When the Hᵢ defect in SrAs₂O₆ (P3̄1m) is calculated with DD-RSH-CAM, the transition level ε(1-/1+) measured from the VBM is 6.15 eV and the transition level ε(1-/1+) measured down from the CBM is 1.46 eV.